With rev-vdW-DF2//r2SCAN+rVV10, we obtain for the etch step (*O)SiF3 + COF2(g) → *OCOF + SiF4(g) (COF2 breaking the last Si-O back bond; once the site has reacted with 2 HF) on hydroxylated α-cristobalite SiO2(101) (4.9 OH/nm², single silanols) (simulation cell of 1.63 nm²) (remark: not checked against measurements) an adsorption energy before reaction (negative if bound) of -0.31 eV, a reaction energy (from the separated reactants to the separated products) of -0.32 eV, a reaction energy (from the separated reactants to the separated products, at the best site found) of -0.40 eV, a reaction energy (from the separated reactants to the adsorbed products, before desorption) of -0.48 eV and a desorption energy of the gaseous product of 0.16 eV.
Calculations on the reaction SbH3(g) → SbH2* + H* (dissociative adsorption) at the two atoms of one dimer (bare Ge and bare Ge) on otherwise H-saturated Si(001)(2×1) (A = 2.36 nm² per surface cell) with r2SCAN+rVV10 (remark: not checked against measurements) yield an adsorption energy before reaction (negative if bound) of -0.77 eV and a reaction energy (from the separated reactants to the product) of -2.24 eV.
Calculations on the etch step CF4(g) → CF3 (on 1 Hf and 1 O) + F (on 2 Hf) (CF4 breaking its C-F bond) on bare monoclinic HfO2(001) (1.06 nm² cell) with ωB97M-V//r2SCAN+rVV10 (remark: not checked against measurements; the surface is metastable, as it has a lower form) yield an adsorption energy before reaction (negative if bound) of -0.36 eV and a reaction energy (from the separated reactants to the product) of -3.05 eV.
With rev-vdW-DF2//r2SCAN+rVV10, we obtain for the etch step (*Ge)2(*GeCl)GeCl + H2O(g) → (*Ge)2GeCl(OH) + *GeHCl (H2O breaking the Ge-Ge dimer bond) on (2×1)-reconstructed Ge(100) surface with each dimer atom capped by a single Cl (simulation cell of 1.28 nm²) (remark: not checked against measurements) an adsorption energy before reaction (negative if bound) of -0.36 eV, a reaction energy (from the separated reactants to the product) of 0.62 eV and a reaction energy (from the separated reactants to the product, at the best site found) of 0.51 eV.
With rev-vdW-DF2//r2SCAN+rVV10, we obtain for the reaction Si-H* + AlMe3 → Si-AlMe2* + CH4 (ligand exchange on a hydrogen-ended surface) on Si(111), with one H on each top Si atom (1.15 nm² cell) (remark: not checked against measurements) an adsorption energy before reaction (negative if bound) of -0.46 eV, a reaction energy (from the separated reactants to the separated products) of -0.74 eV, a reaction energy (from the separated reactants to the adsorbed products, before desorption) of -0.90 eV and a desorption energy of the gaseous product of 0.15 eV.
Calculations on the etch step *AlCl2 + Cl2(g) → *AlCl2-Cl + Cl (on 1 Al and 1 N) (Cl2 splitting its Cl-Cl bond; once the site has reacted with 2 Cl2) on bare AlN(10-10) (0.93 nm² cell) with RPBE//r2SCAN+rVV10 (remark: not checked against measurements) yield an adsorption energy before reaction (negative if bound) of -0.61 eV.
With RPBE//r2SCAN+rVV10, we obtain for the reaction SiH3CH3(g) → SiH2CH3* + H* (dissociative adsorption; SiH2CH3 goes to the C atom and H to the Si atom) at an atom of a step's edge and a top atom bonded to it (bare Si and bare C) on otherwise H-covered 4H-SiC(000-1) with bilayer steps (2.62 nm² cell) (remark: not checked against measurements) an adsorption energy before reaction (negative if bound) of 0.21 eV and a reaction energy (from the separated reactants to the product) of -2.24 eV.
With ωB97M-V//r2SCAN+rVV10, we obtain for the ligand transfer F* + SiHCl(CH3)2 → Cl* + SiHF(CH3)2, which hands Cl to a top Zn atom (originally bonded to 4 F and 1 O) on fluorinated wurtzite ZnO (10-10) surface with an F coverage of 11.9 nm⁻² (surface area of 1.34 nm² per cell) (remark: not checked against measurements; the surface is metastable, as it has a lower form) an adsorption energy before reaction (negative if bound) of -0.61 eV, a reaction energy (from the separated reactants to the separated products) of -0.91 eV, a reaction energy (from the separated reactants to the adsorbed products, before desorption) of -1.05 eV and a desorption energy of the gaseous product of 0.14 eV.
Calculations on the ligand transfer Cl* + Hacac → acac* + HCl, which hands acac to a top Mg atom (originally bonded to 5 Cl) on (10-14) MgCl2 surface (surface area of 1.56 nm² per cell) with rev-vdW-DF2//r2SCAN+rVV10 (remark: not checked against measurements) yield an adsorption energy before reaction (negative if bound) of -1.14 eV, a reaction energy (from the separated reactants to the separated products) of -0.09 eV and a reaction energy (from the separated reactants to the adsorbed products, before desorption) of 0.21 eV.
With RPBE//r2SCAN+rVV10, we obtain for the etch step Cl2(g) → Cl (on 1 Mg) + Cl (on 1 O) (Cl2 breaking its Cl-Cl bond) on bare MgO(100) (1.41 nm² cell) (remark: not checked against measurements) an adsorption energy before reaction (negative if bound) of -0.29 eV and a reaction energy (from the separated reactants to the product) of 0.57 eV.
Calculations on the reaction O-Mg(C5H5)* + H2O → O-Mg(OH)* + CpH (co-reactant's ligand exchange; following O-H* + MgCp2 → O-Mg(C5H5)* + CpH; the grafted Mg is bonded to one O and one OH of the surface) on amorphous InGaZnO4 with 6.9 OH per nm² (1.16 nm² cell) with r2SCAN+rVV10 (remark: not checked against measurements; one patch of a glass that a learned potential made) yield an adsorption energy before reaction (negative if bound) of -1.11 eV, a reaction energy (from the separated reactants to the separated products) of 0.31 eV, a reaction energy (from the separated reactants to the separated products, at the best site found) of -0.10 eV, a reaction energy (from the separated reactants to the adsorbed products, before desorption) of -0.55 eV and a desorption energy of the gaseous product of 0.86 eV.
Calculations on the reaction SiMe3(NMe2) → SiMe3* + NMe2* (dissociative adsorption) on clean monoclinic WO3(001) (A = 1.08 nm² per surface cell) with RPBE//r2SCAN+rVV10 (remark: not checked against measurements) yield an adsorption energy before reaction (negative if bound) of 1.23 eV.
With r2SCAN+rVV10, we obtain for the etch step SF6(g) → 4 F (each on 3 Mo) + SF2 (on 2 Mo) (SF6 breaking its S-F bond) on bare Mo(110) (1.12 nm² cell) (remark: not checked against measurements) an adsorption energy before reaction (negative if bound) of -0.27 eV and a reaction energy (from the separated reactants to the product) of -9.57 eV.
Calculations on the reaction N-SiCl3* + NH3 → N-SiCl2(NH2)* + HCl (co-reactant's ligand exchange; following N-H* + SiCl4 → N-SiCl3* + HCl; the grafted Si is bonded to one NH of the surface) on β-Si3N4(0001) with 6.0 NH2 and 6.0 NH per nm² (1.50 nm² cell) with HSE06-D3(BJ)//r2SCAN+rVV10 (remark: not checked against measurements) yield an adsorption energy before reaction (negative if bound) of -0.33 eV, a reaction energy (from the separated reactants to the separated products) of 0.32 eV, a reaction energy (from the separated reactants to the adsorbed products, before desorption) of -0.86 eV and a desorption energy of the gaseous product of 1.17 eV.
With ωB97M-V//r2SCAN+rVV10, we obtain for the reaction PH3(g) → PH2* + H* (dissociative adsorption; PH2 goes to the Ga atom and H to the As atom) at a threefold atom at the trench's edge and the dimer atom that it bears (bare Ga and bare As) on clean (001) surface of GaAs in the β2(2×4) structure (A = 2.55 nm² per surface cell) (remark: not checked against measurements) an adsorption energy before reaction (negative if bound) of -0.80 eV and a reaction energy (from the separated reactants to the product) of -0.83 eV.